First-principles data

* PuZnPO [R-3m, #166]: r²SCAN shifted to the HSE06 gap calculated onset above band gap 0.03 eV, onset of direct absorption at 10 per μm 1.61 eV, direct absorption at 589 nm 11 per μm, efficiency of an ideal solar cell 0.5 μm thick by direct absorption 30.2 %
* Cu₂ZnSiSe₃S [Cm, #8]: r²SCAN shifted to the HSE06 gap calculated onset above band gap 0.07 eV, onset of direct absorption at 10 per μm 2.84 eV, direct absorption at 589 nm 2.0 per μm, efficiency of an ideal solar cell 0.5 μm thick by direct absorption 23.8 %
* Ca₂MnNbO₆ [P2₁/c, #14]: r²SCAN+U shifted to the HSE06 gap calculated onset above band gap 0.62 eV, onset of direct absorption at 10 per μm 3.06 eV, direct absorption at 589 nm 0.00 per μm, efficiency of an ideal solar cell 0.5 μm thick by direct absorption 10.1 %
* Cs₅CuBi₂ [R-3m, #166]: r²SCAN shifted to the HSE06 gap with spin–orbit coupling calculated onset above band gap 0.43 eV, onset of direct absorption at 10 per μm 1.70 eV, direct absorption at 589 nm 24 per μm, efficiency of an ideal solar cell 0.5 μm thick by direct absorption 20.0 %
* Cs₁₁Tl₆Cl₂₉ [C2/m, #12]: r²SCAN+rVV10 shifted to the HSE06 gap calculated onset above band gap 0.40 eV, onset of direct absorption at 10 per μm 3.56 eV, direct absorption at 589 nm 0.00 per μm, efficiency of an ideal solar cell 0.5 μm thick by direct absorption 6.4 %
* SrFeIrO₆ [P312, #149]: r²SCAN+U shifted to the HSE06 gap calculated onset above band gap 0.06 eV, onset of direct absorption at 10 per μm 1.88 eV, direct absorption at 589 nm 25 per μm, efficiency of an ideal solar cell 0.5 μm thick by direct absorption 25.4 %
* CsRb₂As [P6₃/mmc, #194]: r²SCAN+rVV10 shifted to the HSE06 gap calculated onset above band gap 0.21 eV, onset of direct absorption at 10 per μm 1.50 eV, direct absorption at 589 nm 12 per μm, efficiency of an ideal solar cell 0.5 μm thick by direct absorption 5.8 %
* Ra₂PoBr₂ [P-3m1, #164]: r²SCAN shifted to the HSE06 gap with spin–orbit coupling calculated onset above band gap 0.13 eV, onset of direct absorption at 10 per μm 3.20 eV, direct absorption at 589 nm 0.00 per μm, efficiency of an ideal solar cell 0.5 μm thick by direct absorption 9.5 %
* CsVP₂S₇ [C2, #5]: r²SCAN shifted to the HSE06 gap calculated onset above band gap 0.05 eV, onset of direct absorption at 10 per μm 3.59 eV, direct absorption at 589 nm 0.00 per μm, efficiency of an ideal solar cell 0.5 μm thick by direct absorption 6.1 %
* TlCo3O6 [C2/m]: r²SCAN+U shifted to the HSE06 gap calculated onset above band gap 0.15 eV, onset of direct absorption at 10 per μm 2.89 eV, direct absorption at 589 nm 0.00 per μm, efficiency of an ideal solar cell 0.5 μm thick by direct absorption 9.3 %
* MgPuBr6 [P-31m]: r²SCAN+rVV10 shifted to the HSE06 gap calculated onset above band gap 0.11 eV, onset of direct absorption at 10 per μm 3.14 eV, direct absorption at 589 nm 1.2 per μm, efficiency of an ideal solar cell 0.5 μm thick by direct absorption 17.5 %
* Ba2AuN [R-3m]: r²SCAN+rVV10 shifted to the HSE06 gap calculated onset above band gap 0.10 eV, onset of direct absorption at 10 per μm 1.76 eV, direct absorption at 589 nm 22 per μm, efficiency of an ideal solar cell 0.5 μm thick by direct absorption 29.1 %